DFT results

DFT-LDA predicts that MgSn5O6 in P4mm, #99 has a hole effective mass (harmonic mean over directions) of 1.137 m_0.